Simulation summary

- amorphous Ga-Zn oxide (Ga:Zn = 5:1), Ga atom (bonded to 5 O; 2.84 Å from the defect) at interstitial H (charge -1; as a hydroxyl; nearest metals Ga at 2.5 Å, Ga at 2.8 Å, Ga at 2.8 Å, Ga at 2.8 Å and Zn at 3.2 Å): r2SCAN (remark: not checked against measurements; a learned potential made the glass; metals trap two of the electrons; without the cell's charged background, about 0.2 eV higher per unit of positive charge; with the core hole its sign may differ) initial-state Ga 1s binding energy relative to the average for gallium in the defect-free film -0.37 eV, initial-state ΔBE(Ga 1s) vs. the same atom without the defect -0.38 eV
- the sublimation Cu2(C6H6F9O3P)4(O2CCF3)2(s) → Cu2(C6H6F9O3P)4(O2CCF3)2(g) (C6H6F9O3P has SMILES FC(F)(F)COP(OCC(F)(F)F)OCC(F)(F)F), molecular crystal, space group P21/c, 2 formula units per primitive cell, an ordered model of a disordered crystal: rev-vdW-DF2 (remark: this method missed its lab check on differences between like compounds; probably too high, as the crystal has no thermal expansion or disorder; a very soft mode may overstate the entropy and pressure) Δ_subS at 298 K and 1 bar 397 J/(mol K)
- interstitial oxygen in amorphous indium gallium zinc oxide (In:Ga:Zn = 2:3:1), site whose q = 0 relaxed structure is a peroxide, In–O distances 2.11 and 2.17 Å to one O and 2.12 and 2.12 Å to its partner, n-type limit with EF at the CBM, ½O2 reservoir: HSE06 (relaxed in HSE06) (remark: a learned potential made the glass; not checked against measurements, and a related check on crystals missed; one site in one model; includes a lasting rearrangement of the glass) formation energy in charge state -2 -1.39 eV
- LiF in its bulk form (space group Fm-3m), etch reaction LiF(s) + iPrOH(g) → Li(OiPr)(g) + HF(g): rev-vdW-DF2//r2SCAN+rVV10 (remark: only r2SCAN+rVV10 has a lab check's verdict) overall reaction energy per atom removed 3.42 eV
- amorphous In-Ga-Zn oxide (In:Ga:Zn = 1:1:4), O atom (bonded to 1 Ga and 3 Zn; 2.54 Å from the defect) at interstitial H (charge -1; as H on metal; nearest metals Zn at 1.6 Å, Zn at 1.8 Å, Zn at 2.7 Å, Zn at 3.0 Å and Ga at 3.1 Å): r2SCAN (remark: such values missed their lab check; a learned potential made the glass; usually not the lowest form at this charge) ¹⁷O quadrupolar coupling constant C_Q -2.75 MHz, asymmetry parameter of the nuclear quadrupole interaction 0.47
- one H sitting in an O vacancy of amorphous In-Nb oxide having In:Nb = 5:1, Fermi level at the conduction-band minimum, relative to ½O2 and ½H2: HSE06 (remark: a learned potential made the glass; not checked against measurements; single trapped electrons weren't searched, and may be lower in hybrids) site-to-site standard deviation of the formation energy in charge state +1 0.21 eV
- isolated Ta_ad on Ir(111) (biaxial tension, ε = 3%): RPBE (remark: not checked against measurements) minimum activation energy for surface diffusion by hopping 0.562 eV
- HfO2 (space group Pca21), La on Hf's site, net spin 2 μB at charge +1 and 1 μB at charge 0, in a metastable form at charge 0: HISS (remark: the same atoms are lower as another defect; such values missed their lab check) E_rel (q = +1, from the q = 0 geometry) 1.27 eV, S (q = +1, from the q = 0 geometry) 35, effective phonon energy ħΩ in charge state +1, along the +1/0 configuration coordinate 31 meV, E_rel (q = 0, from the q = +1 geometry) 1.69 eV, S (q = 0, from the q = +1 geometry) 46, effective phonon energy ħΩ in charge state 0, along the +1/0 configuration coordinate 33 meV
- N on Si's site with added H near the interface of Si3N4 on Si(001), 9.0 Å into the Si from interface 2: HISS (remark: one site in one model; not checked against measurements) binding energy of H relative to a free H atom (positive if bound), charge state +1 before and after binding 2.76 eV
- the aqueous cleavage of the Ti-O bond of TiF3-OSi(OH)3 (a cluster model of a silicate of Ti) by acid hydrolysis with H3O⁺, 3 further explicit waters, etchant at 1 mol/L, hydrolysis: ωB97M-V/C-PCM//B3LYP-D4 (remark: this method missed its lab check; includes the metal's uptake of water; the metal may hold too few waters; forms with a further bridge, which can be much lower, were left out) Gibbs free energy of the reactant complex relative to the separated reactants at 25 °C -15.7 kJ/mol, ΔG‡ (Ti–O cleavage, 25 °C, vs. separated reactants) 37.2 kJ/mol, Gibbs free energy change from the separated reactants to the product complex at 25 °C -15.6 kJ/mol
- SiH3SiHSiH3 on Si-terminated Mo3Si(110) with 7.4 Br atoms per nm² preadsorbed, A = 1.35 nm²: r2SCAN+rVV10//rev-vdW-DF2 (remark: the same calculation in rev-vdW-DF2 missed its lab check on clean surfaces; the layer rearranges into a higher form than its reference, and a lower one may exist) energy of formation from SiH4(g) and H2(g) 0.60 eV
- Mg on Hf's site in a stack of monoclinic HfO2(010) between Mo(110) electrodes, 2.8 Å from the electrode's outer plane at interface 1, at a site bonded to 1 Mo + 5 O, 9.4×10¹³ per cm²: r2SCAN (remark: one site in one model; includes another atom's leaving its site) Bader charge transfer from defect to electrode, in electrons gained by the electrode -0.67, shortest bond length of the Mg atom, to O 1.970 Å, Bader charge on Mg 1.72 e